Computed values

UMoC2 (Pnma) / r²SCAN, quasi-harmonic to first order / mean linear thermal expansion coefficient at 300 K from r2SCAN: 5.5 ×10⁻⁶ K⁻¹ / linear thermal expansivity α averaged from 300 K to 1000 K using the r2SCAN meta-GGA: 6.5 ×10⁻⁶ K⁻¹ / average Grüneisen parameter at 300 K (r2SCAN): 1.47 / r2SCAN thermal pressure coefficient at 300 K: 3.86 MPa/K; vs measured: linear thermal expansion coefficient 8.6 10⁻⁶/K (neutron diffraction)
La2UTc2(221) surface (C2/c) / r²SCAN+rVV10 / electron work function: 3.29 eV
Cu2MgBr4 (I-42m) / Boltzmann equation in r²SCAN / mean relative phonon linewidth at 300 K (BTE, r2SCAN): 6.54 %
Mn12Fe17 (I-43m) / r2SCAN / compression modulus: 115 GPa
NbAu3 (I4/mmm) / r²SCAN+rVV10 / transport spin polarization (negative if minority spins dominate): 0.00 % / rms Fermi velocity: 5.30 10⁵ m/s / smallest unscreened plasma frequency for any polarisation direction: 4.05 eV / ρλ product: 15.7 10⁻¹⁶ Ω m² / resistivity × electron MFP, best axis: 15.6 10⁻¹⁶ Ω m² / resistivity–mean free path product along the least favorable axis: 15.8 10⁻¹⁶ Ω m²
ordered PbSe0.25S0.75 (R-3m) / r²SCAN+rVV10 / total magnetic moment per atom: 0.00 μB/atom
YCu4Si3 (P4/mmm) / r2SCAN / calculated density: 5.96 g/cm³ / energy above the convex hull of competing phases: 38 meV/atom / cohesive energy: 4.59 eV per atom / Fermi-level density of states: 0.29 per eV per atom
beta-CrAsO4 / r2SCAN / modulus of rigidity (G): 65 GPa / Young's modulus (Y): 163 GPa